According to r²SCAN+rVV10, Sb2Po2Se (space group R-3m, #166) has an electrons per atom (filled shells, Se 4p) of 4.5 and a band centre from the Fermi level (filled shells, Se 4p) of -3.18 eV.
According to r2SCAN, BaMnPuO6 (space group P-31c) has a magnetisation of 0.42 T.
According to r²SCAN+rVV10 shifted to the HSE06 gap, ordered SnTe0.5Se0.5 (space group Pmc2_1, #26) has a refractive index at long wavelengths of 4.21, an electronic permittivity of 17.7, a refractive index at 589 nm of 5.78, a birefringence at long wavelengths of 0.243, a birefringence at 589 nm of 1.212 and an onset of direct absorption at 1 per μm of 1.17 eV.
At the r²SCAN shifted to the HSE06 gap level, Ba2O2H2ICl (space group P3m1, #156) shows a refractive index at long wavelengths of 1.74, an electronic permittivity of 3.03, a refractive index at 589 nm of 1.77, a birefringence at long wavelengths of 0.023, a birefringence at 589 nm of 0.023 and a Abbe number of 34.
At the r2SCAN level, CoGeTe (space group Pbca, #61) shows a volume of 17.8 Å³/atom.
According to r²SCAN+rVV10, C13H19AlCl2N2 (space group C2/c) has a quadrupole coupling size (Al) of 6.86 MHz, a highest NQR line (Al) of 1.89 MHz, a field gradient Vzz (Cl) of 11.1 ×10²¹ V/m², a field gradient's asymmetry (Cl) of 0.20, a quadrupole coupling size (Cl) of 21.8 MHz and a highest NQR line (Cl) of 11.0 MHz.
At the HSE06 level, HgRb2CsF6 (space group P2_1/c, #14) shows a calculated least direct gap of 1.59 eV and a calculated band gap with spin-orbit coupling of 1.62 eV.
According to r2SCAN, BiZnPt5 (space group P4/mmm, #123) has a states at the Fermi level per eV per atom of its element (Pt 5d) of 0.51, a states at the Fermi level per eV per atom of its element (Zn 3d) of 0.009, a states at the Fermi level per eV per atom of its element (Bi 6s) of 0.025 and a states at the Fermi level per eV per atom of its element (Bi 6p) of 0.29.